{"formula": "InGaZnO4", "sg": "P2/m", "case": "S on O's site, Ga and Zn ordered in rows, charge +3, spin 1/2, on the O site with 3 In and 1 Zn at a mean 2.12 Å, about C1 symmetry, nucleus: In with 6 O at 2.14 to 2.23 Å, 4.22 Å from the atom with the most spin", "xc": "r²SCAN on HSE06 geometries", "remark": "this charge is never the stable one; the isotropic part lacks core polarization", "isotropic part of the ¹¹⁵In hyperfine interaction [MHz]": 10.9, "axial component of the ¹¹⁵In hyperfine tensor, (A∥ − a_iso)/2 [MHz]": 7.58}
{"formula": "alpha-quartz silica", "case": "point defect Se_O, charge +1, spin 1/2, about C1 symmetry, nucleus: Se with 2 Si at 2.28 to 2.30 Å, part of the defect and with the most spin", "xc": "PBEsol on HSE06 geometries", "Voronoi spin population of the atom [electrons]": 0.731}